formula; space group; functional; magnetization M [Bohr magnetons per atom]
trigonal Ca7MgTa32O88; No. 149; r2SCAN; 0.00